Calculated properties

## Sn₃GeS₈ (R3̄m, no. 166)
r2SCAN+rVV10 results
bulk modulus: 36 GPa

## Y₄Zr₅W₂C₈ (C2/m, no. 12)
r²SCAN results
bulk modulus: 125 GPa

## SrLaSnSbO₇ (Imma, no. 74)
r²SCAN results
bulk modulus: 162 GPa

## Zr₂Re₇N₁₄ (Cmcm, no. 63)
r²SCAN results
bulk modulus: 233 GPa

## PbFe₇(SO₄)₈(OH)₇·H₂O (P1, no. 1)
r2SCAN+U+rVV10 results
bulk modulus: 65 GPa

## CuMo₂SbO₈ (C2/c, no. 15)
r²SCAN results
bulk modulus: 75 GPa

## Li₂VO₃(OH) (P2₁, no. 4)
r2SCAN+rVV10 results
bulk modulus: 57 GPa

## ZnIn2GeN4 (I-42m)
r²SCAN results
bulk modulus: 158 GPa

## MgBe4TeSe4 (Cc)
r2SCAN+rVV10 results
bulk modulus: 69 GPa

## Ruddlesden-Popper Ba₂PbO₄
r²SCAN results
bulk modulus: 97 GPa

## NiIrPt (P-3m1)
LDA results
bulk modulus: 319 GPa

## (C₁₆H₁₇ONSe)(C₁₆H₁₇O₂N) (P1, no. 1)
r2SCAN+D4 results
bulk modulus: 11 GPa

## La₂BN₃ (Cmcm, no. 63)
r²SCAN results
bulk modulus: 131 GPa

## CsSiTe₂ (P1, no. 1)
r²SCAN results
bulk modulus: 6 GPa

## LiMgCuAl (F4̄3m, no. 216)
r²SCAN results
bulk modulus: 71 GPa

## La₅Ni₂Si₃ (Cmcm, no. 63)
r²SCAN results
bulk modulus: 50 GPa